Formula  Space group  Case  Method  Remark  Result
Al9 Ta1 Ti2  C2/m  (100) face, 6.8 Å film  GGA-PBEsol  -  electron work function 4.38 eV
Ag1 In9 Ni5  P31m  neutral indium-site vacancy (next to 1 Ag, 6 In and 5 Ni), 30-atom cell  LDA  -  density of electronic states g(E) within roughly 0.4 eV on either side of the Fermi level 0.370 states/eV per atom
Au1 Ba1 Ga2  Cmcm  (001) face, 14.4 Å film  r²SCAN  -  surface energy γ 0.73 J/m2
Ti5Ni4P4  P-1  neutral Ti vacancy (11-fold site), 26-atom cell  r²SCAN  -  density of electronic states g(E) within roughly 0.4 eV on either side of the Fermi level 0.672 states/eV per atom
As2 Ga1 In2 P1  P3m1  tin incorporated on the indium sublattice (site 3 of 4), 1 in 12  r²SCAN  -  a-axis length 4.190 Å; lattice parameter c 20.43 Å; mean dopant-site bond length (CN = 4) 2.576 Å; relative variation of the volume per atom 0.945 %
C1 N1 S1 Tl1  Pbcm  -  r²SCAN  -  average volume per atom 21.6 Å³ per atom
Cu8 In3 Mg1  P3m1  germanium incorporated on the indium sublattice (next to 12 Cu, 3 In and 1 Mg), 1 in 9  HISS  -  density of electronic states g(E) within roughly 0.4 eV on either side of the Fermi level 0.166 states/eV per atom
Ag5 F8 In1  I4̄  neutral fluorine self-interstitial, 28-atom cell  r2SCAN+D3(BJ)-ATM  -  total spin moment ms of the cell 0.999 μ_B; largest on-site spin moment 0.333 μ_B
La2Mn2CGe2  C2/m  (010) surface, 10.2 Å film  SOGGA  doubtful: it includes the strain energy of another functional's geometry  surface energy γ 1.79 J/m2
Sc6RuP2  P31m  neutral Sc vacancy (12-fold site), 27-atom cell  r²SCAN  -  density of electronic states g(E) within roughly 0.4 eV on either side of the Fermi level 0.827 states/eV per atom
Cs2Ag2TiTe4  P2  -  GGA-PBEsol  -  average volume per atom 34.5 Å³ per atom
PdP2S6  C2  -  rVV10  -  lowest zone-centre optic mode frequency (negative when imaginary) 92.65 1/cm
CuP4  -  (010) film, about 7 Å thick, with Sb for the outermost P  BEEF-vdW  -  density of electronic states g(E) within roughly 0.2 eV on either side of the Fermi level 0.413 states/eV per atom
Sn3 Ti5  P6₃/mcm  lutetium incorporated on the tin sublattice, 1 in 12  r²SCAN  -  density of electronic states g(E) within roughly 0.4 eV on either side of the Fermi level 0.896 states/eV per atom
Pd5AgAu2  Cmmm  -  r²SCAN  -  transverse acoustic velocity vT in polycrystalline form 1.841 km s⁻¹; Debye temperature ΘD from the average sound velocity 246.3 K
Cd1 Sb1 Tl1  Pnma  (010) face, 7.4 Å film  GGA-PBEsol  -  surface energy γ 0.37 J/m2
Au1 Ba2 Sb1  P4/mmm  calcium incorporated on the barium sublattice, 1 in 16  GGA-PBEsol  -  density of electronic states g(E) within roughly 0.4 eV on either side of the Fermi level 0.392 states/eV per atom
Ba1 O6 Os1 Te1  P312  neutral barium self-interstitial, 27-atom cell, from the pure elements  SevenNet-0 (machine-learned potential)  -  formation energy -2.12 eV
L12 Pt₃Ag  Pm3̄m  (311) face, 5.9 Å film  r2SCAN+SOC  -  calculated E_gap 0.00 eV
Mg4Au2Sn  R-3m  neutral Mg-on-Au antisite, 28-atom cell  r²SCAN  -  density of electronic states g(E) within roughly 0.4 eV on either side of the Fermi level 0.304 states/eV per atom
Cd1 K2 S4 Sn1  I4̄2m  (001) face, 6.7 Å film  TASK  -  valence band maximum below the vacuum level 6.44 eV
Ge2 La2 O1 Y2  I4/mmm  -  MACE-MPA-0 (machine-learned potential)  -  formation energy -1.47 eV/atom
Bi2 Hg1 Sn2  P1̄  (001) face, 11.5 Å film  HSE  doubtful: it includes the strain energy of another functional's geometry  surface energy γ 0.39 J/m2
Ru2Co5Cu5  P3m1  -  r²SCAN  -  formation energy 0.13 eV/atom